compound & space group & case & theory & remark & result \\
\hline
Ca2Ag4Al5 & Fmmm & - & DFT (r2SCAN) & - & mean density of states in a window of roughly ±0.4 eV centred on E_F 0.297 states/eV per atom \\
Ti5RuFe4 & P4/mmm, tetragonal & - & DFT (PBEsol) & - & lattice parameter a 2.948 Å; unit-cell edge length c 14.70 Å; mass density 7.330 g/cm3; average nearest-neighbor distance ⟨d_NN⟩ 2.545 Å; minimum nearest-neighbour distance 2.538 Å \\
Na2ThF6 & P-31m, trigonal & neutral vacant F site, 27-atom simulation cell & DFT (PBEsol) & doubtful: the cell isn't fully relaxed & net spin magnetisation per cell 1 μ_B; max. atomic spin moment m_s 0.129 μ_B \\
La3Pt2In3 & P-62m & neutral La vacancy, 24-atom cell, from the pure elements & rMS-RPBEl & doubtful: it includes the strain energy of another functional's geometry & formation enthalpy 3.32 eV \\